{"formula": "Ti at the Σ3 (111)[1-10] symmetric tilt grain boundary (coherent twin) in fcc Ir", "case": "1.3 solute atoms per nm²", "xc": "RPBE", "remark": "the same calculation in r2SCAN missed its lab check", "segregation energy at the most stable site, relative to the most stable site in bulk Ir (negative = bound) [eV]": -0.12}